{"compound": "gas-phase dissociative electron attachment e⁻ + ZnEt(tBu) → Zn(tBu)⁻ + C2H5", "method": "ωB97M-V//ωB97X-D3(BJ)", "remark": "not checked against measurements", "thermochemical threshold energy at 0 K [eV]": 1.81}
{"compound": "Si at a Σ = 7 (0001) twist boundary in hcp Ru", "system": "solute coverage of one atom per 1.33 nm²", "method": "GGA-PBEsol", "remark": "only its sign in r2SCAN was checked against measurements", "Rice-Wang change in the work of separation per solute atom (negative if embrittling) (solute at its most stable site on either fracture surface) [eV]": -0.55}
{"compound": "gas-phase reaction In(NH2)(NMe2)2 → In(NMe2)2 + NH2", "method": "a collision-limit estimate on ωB97M(2)//PBE0-D3(BJ)", "remark": "not checked against measurements", "log10 of an upper bound on the high-pressure rate constant in s⁻¹ (200 °C)": -15.6, "log10 of an upper bound on the high-pressure rate constant in s⁻¹ (300 °C)": -9.8, "log10 of an upper bound on the high-pressure rate constant in s⁻¹ (400 °C)": -5.8}
{"compound": "freestanding rutile-type GeO₂ (P42/mnm) nanosheet with (110) faces and a thickness of 4 cation layers", "system": "pristine surfaces, ε_biaxial = -2%", "method": "one-shot HSE06 on r2SCAN+rVV10 orbitals and geometries", "remark": "this method missed its lab check; the k-mesh can miss a band edge", "ionisation energy (from the bulk band edge, mean of both faces) [eV]": 9.67}
{"compound": "an isolated pair of neutral Au and Bi atoms", "system": "lowest electronic state found, head-on collision, by centre-of-mass energy", "method": "scalar-relativistic ωB97M-V", "remark": "not checked against measurements; lacks spin-orbit coupling, which matters here", "distance of closest approach (at 1 eV) [Å]": 2.082, "distance of closest approach (at 3 eV) [Å]": 1.989, "distance of closest approach (at 10 eV) [Å]": 1.813, "distance of closest approach (at 30 eV) [Å]": 1.596, "distance of closest approach (at 100 eV) [Å]": 1.328}
{"compound": "a-SiO₂ with an OH site density of 4.1 sites/nm²", "system": "reaction O-[C3H9Si]* + HfCp2Cl2 → O-Hf(C5H5)2Cl* + [C3H9Si]Cl (HfCp2Cl2 = dichlorobis(cyclopentadienyl)hafnium) at a full inhibitor layer of (dimethylamino)trimethylsilane (bound by SiMe3(NMe2) + H* → SiC3H9* + C2H7N; 2.8 per nm²), supercell area of 1.45 nm²", "method": "r2SCAN+rVV10", "remark": "one patch of a glass that a learned potential made; the slab has a lower form", "Bader charge of the reacting O atom at the transition state [e]": -1.57, "Bader charge of the reacting Si atom at the transition state [e]": 2.82, "Bader charge of the reacting Hf atom at the transition state [e]": 2.29, "Bader charge of the reacting Cl atom at the transition state [e]": -0.69}
{"compound": "monoclinic HfO₂", "system": "Coᵢ, spin magnetic moments of 2 and 1 μB in charge states +1 and 0, respectively, metastable in charge state +1", "method": "HSE", "remark": "such values missed their lab check", "relaxation energy (charge +1, from the geometry of charge 0) [eV]": 1.24, "Huang Rhys factor (charge +1, from the geometry of charge 0)": 50, "effective phonon energy (charge +1, along the +1/0 configuration coordinate) [meV]": 20, "relaxation energy (charge 0, from the geometry of charge +1) [eV]": 1.40, "Huang Rhys factor (charge 0, from the geometry of charge +1)": 48, "effective phonon energy (charge 0, along the +1/0 configuration coordinate) [meV]": 25}
{"compound": "pristine molybdenum (110) substrate", "system": "C atom (bonded to H and 2 C, and to 2 Mo of the surface; one of 2 alike) of intact adsorbed Mo(C6H6)2, surface coverage 0.89 nm⁻²", "method": "r2SCAN+rVV10", "remark": "partly dissociated, with a bond stretched by over 18%; at best metastable, as a reacted form is lower", "bond length C-H [Å]": 1.13, "shortest bond length C-C [Å]": 1.48, "longest bond length C-C [Å]": 1.50, "shortest bond length C-Mo (to the surface) [Å]": 2.14, "longest bond length C-Mo (to the surface) [Å]": 2.52, "height above the adsorbate-free surface's top heavy atom [Å]": 1.9}
{"compound": "m-ZrO₂", "system": "Oᵢ–Hf_Zr center, charge +2, C1 symmetry, local vibrational mode: the only one", "method": "r²SCAN", "remark": "its lab check passed, but had no case like this; may lie within the host's longitudinal optical band", "isotope shift of the harmonic wavenumber (¹⁸O in place of ¹⁶O at the defect's O) [cm-1]": -22.9}
{"compound": "Si", "system": "Yᵢ, charge +2, spin 1/2, about C3v symmetry, nucleus: Si with 4 Si at 2.35 to 2.36 Å, 6.11 Å from the atom with the most spin, mean of 6 alike", "method": "DD-PBE0 on HSE06 geometries", "net spin on the atom (in its Voronoi cell) [electrons]": 0.007}
{"compound": "half-Heusler MgNiBi", "space_group": "F-43m", "method": "TASK", "remark": "not checked against measurements", "Fermi surface area summed over both spins [Å⁻²]": 27.4, "mean Fermi velocity [×10⁵ m/s]": 7.47, "density of states at the Fermi level [states/(eV atom)]": 0.470}
{"compound": "electron-impact ion-pair formation from gas-phase HNSi giving Si⁺ and NH⁻", "system": "parent molecule: iminosilylene", "method": "CCSD(T)//ωB97X-D3(BJ)", "remark": "not checked against measurements", "thermochemical threshold energy at 0 K [eV]": 14.30}